First-principles data

compound	space group	case	theory	remark	result
gaseous La(NMe2)2(OH)	-	name: bis(dimethylamido)(hydroxo)lanthanum	PBE0-D3(BJ)//ωB97X-D3(BJ)	not checked against measurements	vertical ionization energy 6.88 eV; adiabatic ionization energy 6.40 eV; vertical electron affinity EA_v 0.26 eV; AEA 0.41 eV; anion vertical electron detachment energy (VEDE) 0.53 eV
RhF6 adsorbed on Rh(111) precovered with 15.9 Zn per nm²	-	1.01 nm² cell	rev-vdW-DF2	it may split as it lands	shortest adsorbate-to-substrate Rh–Zn bond distance 2.57 Å; shortest adsorbate-to-substrate F–Zn bond distance 2.10 Å; longest Rh–F bond in the adsorbed species 2.20 Å
amorphous Si3N4 with 4.3 F and 4.3 NH per nm²	-	etch step (*N)2SiF2 + ClF3(g) → (*N)SiF3 + *N(ClF2) (ClF3 breaking the Si-N back bond; once the site has reacted with 1 HF), at the Si that starts bonded to F at 1.58, F at 1.58, N at 1.72 and N at 1.74 Å, whose 1.72 Å bond breaks, 1.16 nm² cell	transition-state theory on rev-vdW-DF2//r2SCAN+rVV10	r2SCAN+rVV10 missed its lab check on barriers; a lower path may exist; its edge-sharing tetrahedra may be unusually reactive; one patch of a glass that a learned potential made; one site of one small amorphous model; the surface is metastable, as it has a lower form	common logarithm of the rate in s⁻¹ per empty site for crossing the barrier from the gas at 1 Torr and 25 °C -0.2; common logarithm of the rate in s⁻¹ per empty site for crossing the barrier from the gas at 1 Torr and 250 °C 0.9; common logarithm of the rate in s⁻¹ per empty site for crossing the barrier from the gas at 1 Torr and 600 °C 1.8; log base 10 of the per-second reaction rate constant of the adsorbed species at 25 °C 1.1; log base 10 of the per-second reaction rate constant of the adsorbed species at 250 °C 6.5; log base 10 of the per-second reaction rate constant of the adsorbed species at 600 °C 9.4
a-InGaO (In:Ga = 2:1)	-	O atom (bonded to 1 In and 2 Ga; 3.04 Å from the defect) at interstitial H (charge -1; as H on metal; nearest metals In at 1.9 Å, In at 1.9 Å, Ga at 2.3 Å, In at 3.2 Å and Ga at 3.3 Å)	r2SCAN	such values missed their lab check; a learned potential made the glass; usually not the lowest form at this charge	C_Q (e²qQ/h) of ¹⁷O 3.37 MHz; EFG asymmetry parameter η 0.63
molybdenum disilicide	#139	(001) cleavage through a layer of substitutional Ti on Mo sites, C11b, Ti areal density 2.44 atoms/nm², i.e. 1 per 4 primitive cells of the cleavage plane, no net charge, cleavage between layers separated by 1.33 Å, symmetric Si termination	r2SCAN	-	tensile stress across the cleavage plane when rigidly opened by 2.2 Å 5.01 GPa
supported 3-atom Al cluster on hydroxylated m-HfO2(-111) bearing 2.3 terminal and 2.3 bridging OH groups per square nanometre	-	prior to any reaction with the substrate	r2SCAN+rVV10	this method missed its lab check; rests on an intact structure that is metastable against reacting with the surface	energy of the non-flat (heaped or upright) geometry referenced to the flat-lying geometry 0.18 eV
bare (111)B face of InAs reconstructed with 2×2 periodicity	-	reaction SiH4(g) → SiH3* + H* (dissociative adsorption) at two atoms of one trimer (bare As and bare As), lateral cell area of 1.92 nm²	r2SCAN+rVV10	not checked against measurements; other bonds change too	energy of the product relative to the separated reactants 1.01 eV
a regular Si-O bond near the interface of HfO2/SiO2 on Si0.75Ge0.25(001) strained to Si	-	1.7 Å into the amorphous SiO2 from interface 1, the upper (001) face of Si0.75Ge0.25 against SiO2, total charge 0, reaction: among the atoms of Si-O + H2O, a step that breaks Hf-O and O-H and forms O-H and Si-O	r2SCAN+rVV10	one path at one site in one model; a more direct path may be much lower; an end point may not be fully relaxed; not checked against measurements	ETS − E(site⁰) − E(H2O, gas) 1.15 eV
Se-substituted AlSb (F-43m, Sb-site dopant fraction 6.25%, dopant concentration 1.1×10²¹ cm⁻³)	-	periodic dopant array, charge state q = 0, cell fixed to the undoped r2SCAN+rVV10 lattice, no SOC	r2SCAN	the same calculation in HSE06 missed its lab check	calculated ΔEg (undoped host, same electron density, jellium background) -0.016 eV
a-InGaZnO4 obtained at a quenching rate of 3 K ps⁻¹	-	O atom (bonded to 2 In and 1 Ga; 3.77 Å from the defect) at an O vacancy with one H 4.4 Å away (charge +1; as H on metal; the missing O was bonded to 2 Ga and 1 Zn; the metals nearest to the vacant site are Ga at 1.8 Å, Ga at 2.0 Å, Zn at 2.7 Å, Zn at 2.9 Å and Zn at 3.2 Å)	r2SCAN	not checked against measurements; a learned potential made the glass; without the cell's charged background, about 0.2 eV higher per unit of positive charge; with the core hole its sign may differ	initial-state ΔBE(O 1s) vs. the O mean in the defect-free film -0.14 eV; ΔEB(O 1s, initial state) with respect to the same site in the defect-free cell 0.06 eV
diamond cubic silicon	-	Pt–Li complex (Pt_Si–Li_i), charge 0, spin 1/2, about C1 symmetry, nucleus: Pt with 4 Si at 2.34 to 2.36 Å and 1 Li at 2.50 Å, part of the defect and with the most spin	PBEsol on HSE06 geometries	transition-metal guests' couplings missed their lab check; the ground state is unsure; the orbital term is left out, and may be large	b(¹⁹⁵Pt) (A∥ = a_iso + 2b) 191 MHz
ZrCl4 adsorbed on GaN(0001), with H on three in four of the top Ga atoms	-	coverage 0.95 per nm², intact	r2SCAN+rVV10	not checked against measurements; the slab has an unscreened polarization field; a bond of the surface opens	adsorption energy E_ads (negative = exothermic) -2.18 eV
reaction AlH3(N(CH3)3)* → AlH2(N(CH3)3)* + H* on Ir(111) precovered with 3.1 acac per nm²	-	1.61 nm² cell, acac: acetylacetonate	rev-vdW-DF2	this method missed its lab check on clean surfaces' barriers; a bond is so stretched that an adsorbate may be little more than its pieces; the layer rearranges into a higher form than its reference, and a lower one may exist; an adsorbed state may be short-lived; it may split as it lands; the layer has a lower arrangement that the search missed; the search may have missed a lower arrangement of the layer	barrier height from the adsorbed reactant to the transition state 0.27 eV
the reaction SiH2Cl2* → SiHCl2* + H* on Ni/Si-terminated NiSi(111) precovered with 2.6 PF3 per nm²	-	1.16 nm² cell	harmonic transition-state theory on rev-vdW-DF2	this method missed its lab check on clean surfaces' barriers; the barrier may be too high, as the path starts above the reactants' lowest state; the layer rearranges into a higher form than its reference, and a lower one may exist	base-10 logarithm of the forward reaction rate constant in s⁻¹ at 200 °C 5.3; base-10 logarithm of the forward reaction rate constant in s⁻¹ at 300 °C 6.5; base-10 logarithm of the forward reaction rate constant in s⁻¹ at 400 °C 7.4; common logarithm of the rate constant of the back reaction in s⁻¹ per site, at 300 °C and unit coverages -4.0; log10 of the probability of reaction per impinging gas molecule at 300 °C, provided the layer does not block it -6.9
the second intermediate in the aqueous cleavage of the Ge-O bond of GeF3-OSi(OH)3 (a cluster model of a silicate of Ge) by HF with H3O⁺	-	3 further explicit waters, etchant at 1 mol/L, its parts already together, associative path; at this point: adduct	B3LYP-D4/C-PCM	-	length of the Ge–O bond to the leaving group 1.806 Å
wurtzite AlN	P63mc	S on N's site next to a vacancy of N, charge -1, spin 1/2, about C1 symmetry, nucleus: Al with 3 N at 1.93 to 1.95 Å, 2.91 Å from the atom with the most spin	r2SCAN on HSE06 geometries	the isotropic part lacks core polarization	isotropic hyperfine parameter a for ²⁷Al 190 MHz; ²⁷Al anisotropic hyperfine constant b (A∥ = a + 2b) 15.1 MHz